Calculated properties

PtCuAuIn (I-4m2) / DFT-r2SCAN / atomic volume: 16.1 A^3/atom
Ba4CaSn3O12 (Im-3m) / DFT-r2SCAN / absorption cross section per unit volume of a small sphere in water from 400 to 700 nm: 1.1 μm²/μm³ / absorption cross section per unit volume of a small sphere in water from 700 to 1350 nm: 10 μm²/μm³